Computed values

compound, symmetry, method, result
Nb7Ru6B8, P6/m, r²SCAN, product of resistivity and electron mean free path along the least favourable axis 43.0 ×10⁻¹⁶ Ω m²
LaCuGa3, I4mm, r²SCAN, product of resistivity and electron mean free path along the least favourable axis 21.6 ×10⁻¹⁶ Ω m²
La3Pd4Si2, C2/m, r²SCAN, product of resistivity and electron mean free path along the least favourable axis 30.5 ×10⁻¹⁶ Ω m²
Fe2CoPt4Cu, P4mm, r²SCAN, product of resistivity and electron mean free path along the least favourable axis 15.7 ×10⁻¹⁶ Ω m²; transport spin polarization P_t 49 %
Y2ScInC, P4/mmm, r²SCAN, product of resistivity and electron mean free path along the least favourable axis 324 ×10⁻¹⁶ Ω m²
Ba2IrPdN, P4/mmm, r2SCAN+rVV10, product of resistivity and electron mean free path along the least favourable axis 118 ×10⁻¹⁶ Ω m²
Fe7Al2, P-3m1, r²SCAN, product of resistivity and electron mean free path along the least favourable axis 14.9 ×10⁻¹⁶ Ω m²; transport spin polarization P_t 81 %
Ni8Ga2P, Immm, r²SCAN, product of resistivity and electron mean free path along the least favourable axis 19.4 ×10⁻¹⁶ Ω m²
EuIr3Ge7, R-3c, r²SCAN, product of resistivity and electron mean free path along the least favourable axis 82.1 ×10⁻¹⁶ Ω m²
Ca2Pt2In3Ge, Cm, r²SCAN, product of resistivity and electron mean free path along the least favourable axis 23.6 ×10⁻¹⁶ Ω m²
NiIn3Sn, C2/m, r²SCAN, product of resistivity and electron mean free path along the least favourable axis 13.6 ×10⁻¹⁶ Ω m²
Pd12Bi3Sb, P4/mmm, r²SCAN, product of resistivity and electron mean free path along the least favourable axis 14.0 ×10⁻¹⁶ Ω m²
Mg16AuZn12, Cm, r²SCAN, product of resistivity and electron mean free path along the least favourable axis 21.1 ×10⁻¹⁶ Ω m²
Mn2FeIr9, P4/mmm, r²SCAN, product of resistivity and electron mean free path along the least favourable axis 17.1 ×10⁻¹⁶ Ω m²
La2MgIr3P4, P-4m2, r²SCAN, product of resistivity and electron mean free path along the least favourable axis 37.2 ×10⁻¹⁶ Ω m²
FeCo6Si3, P2_1/m, r²SCAN, product of resistivity and electron mean free path along the least favourable axis 25.6 ×10⁻¹⁶ Ω m²; transport spin polarization P_t 99 %
NiPd4Zn3, P4/mmm, r²SCAN, product of resistivity and electron mean free path along the least favourable axis 14.9 ×10⁻¹⁶ Ω m²; transport spin polarization P_t 43 %
Ti2NbAlC, P4/mmm, r²SCAN, product of resistivity and electron mean free path along the least favourable axis 38.8 ×10⁻¹⁶ Ω m²
BaMg2AgGa, I4mm, r²SCAN, product of resistivity and electron mean free path along the least favourable axis 20.6 ×10⁻¹⁶ Ω m²
LaMgGe, P4/nmm, r²SCAN, product of resistivity and electron mean free path along the least favourable axis 52.3 ×10⁻¹⁶ Ω m²; transport spin polarization P_t 47 %
RhPt3, P4/mmm, r²SCAN, product of resistivity and electron mean free path along the least favourable axis 6.46 ×10⁻¹⁶ Ω m²; transport spin polarization P_t 6 %
Ta6CN, P-31c, r²SCAN, product of resistivity and electron mean free path along the least favourable axis 18.2 ×10⁻¹⁶ Ω m²
Nb2VFe, P4/mmm, r²SCAN, product of resistivity and electron mean free path along the least favourable axis 8.76 ×10⁻¹⁶ Ω m²
Zr4Fe5Al, P4/mmm, r²SCAN, product of resistivity and electron mean free path along the least favourable axis 75.6 ×10⁻¹⁶ Ω m²; transport spin polarization P_t 10 %
Y3NiAl3Sn2, P-62m, r²SCAN, product of resistivity and electron mean free path along the least favourable axis 27.1 ×10⁻¹⁶ Ω m²
SrPdAu, Imma, r²SCAN, product of resistivity and electron mean free path along the least favourable axis 27.7 ×10⁻¹⁶ Ω m²
Rh14IrCu, Amm2, r²SCAN, product of resistivity and electron mean free path along the least favourable axis 8.97 ×10⁻¹⁶ Ω m²
SrPd7Sn2P2, C2/m, r²SCAN, product of resistivity and electron mean free path along the least favourable axis 37.4 ×10⁻¹⁶ Ω m²
Zr3NbFe8, R3m, r²SCAN, product of resistivity and electron mean free path along the least favourable axis 16.7 ×10⁻¹⁶ Ω m²; transport spin polarization P_t 5 %
Sr2MgIr, R3m, r2SCAN+rVV10, product of resistivity and electron mean free path along the least favourable axis 21.7 ×10⁻¹⁶ Ω m²
BaAuZn2Sn, I4mm, r²SCAN, product of resistivity and electron mean free path along the least favourable axis 18.6 ×10⁻¹⁶ Ω m²
AgAuZn2, Cm, r²SCAN, product of resistivity and electron mean free path along the least favourable axis 11.4 ×10⁻¹⁶ Ω m²